Simulation summary

According to DFT-PBE, the neutral carbon interstitial (C_i) in L12 Ag3In (32-atom simulation cell) (remark: doubtful) has an electronic DOS in a window of about ±0.4 eV centered on the Fermi energy of 0.289 states/eV per atom.

At the DFT-PBEsol level, Na5Cl3Br2 in C2/m shows an average volume per atom of 24 Å³ per atom.

According to DFT-PBE, Be4ReGa in F-43m has an electronic DOS in a window of about ±0.4 eV centered on the Fermi energy of 0.479 states/eV per atom.

At the WC level, a neutral germanium-on-silicon antisite defect (GeSi) (next to 1 C) in Ge2Si5C in I-4 (32-atom simulation cell, with respect to the elemental phases) (remark: doubtful: it includes the strain energy of another functional's geometry) shows a defect formation enthalpy ΔH_f of 0.3 eV.

According to SevenNet-0 (machine-learned potential), a (11-20)-oriented α-lithium gallium oxide surface (thickness t = 8.7 Å) has a surface energy of 1.3 J/m^2.

According to DFT-PBEsol, MnN2O6 in Pa-3 has a maximum local spin moment of 4.488 Bohr magnetons.

According to HSEsol, a sheet of WSTe in R3m (1L) (remark: doubtful) has a CBM depth below vacuum of 4.4 eV.

At the DFT-PBE level, CoNi2Si6 in Immm shows an average volume per atom of 13 Å³ per atom.

At the DFT-PBEsol level, a neutral Se vacancy in a sheet of WSeTe (36-atom cell) shows a valence band maximum below the vacuum level of 4.8 eV.

According to r²SCAN+rVV10, a sheet of SnSb2Te4 in R-3m (1 layer) has a CBM depth below vacuum of 4.2 eV.

According to HSE06@PBE, a (0001)-oriented phenacite-type germanium(IV) nitride surface (thickness t = 6.2 Å) has a CBM depth below vacuum of 4.8 eV.

At the DFT-PBE level, a sheet of Ga2SeS (remark: doubtful) shows a CBM depth below vacuum of 4.2 eV.